According to DFT-HSE06, Ni_Rh in YRhAl4Ge2 [#166] (on 1 of 4 sublattice sites) (remark: doubtful) has a ΔE_sub of 1.2 eV.
According to DFT-HSE06, Se substituting for Bi (4-fold site) in IrBi3O7 [Cmcm] (1 in 12) (remark: doubtful: it includes the strain energy of another functional's geometry) has a ΔE_sub of 3.3 eV.
According to OFR2, In_Zn in ZnIr2Te4 [#141] (on 1 of 4 sublattice sites) (remark: doubtful: it includes the strain energy of another functional's geometry) has a ΔE_sub of 0.6 eV.
According to DFT (LDA), W_Pu in cubic Laves phase PuPt2 (on 1 of 8 sublattice sites) (remark: doubtful: it includes the strain energy of another functional's geometry) has a ΔE_sub of 4.0 eV.
According to DFT-r2SCAN, As substituting for Si (next to 1 Ge, 4 Si and 5 W) in W3GeSi5 [Fmm2] (1 in 15) has a ΔE_sub of 1.3 eV.
At the SOGGA level, Te substituting for Se (5-fold site) in SrLuCuSe3 [Cmcm] (1 in 18) (remark: doubtful: it includes the strain energy of another functional's geometry) shows a ΔE_sub of 0.8 eV.
According to HSE06+D3(BJ), Bi_Hf in Hf2ZrTiSe8 [#12] (on 1 of 8 sublattice sites) (remark: doubtful: it includes the strain energy of another functional's geometry) has a ΔE_sub of 4.4 eV.
At the DFT-PBEsol level, As_Si (site 6 of 6) in ordered Sn0.1Ge0.3Si0.6 [#160] (on 1 of 42 sublattice sites) (remark: doubtful) shows a ΔE_sub of 0.4 eV.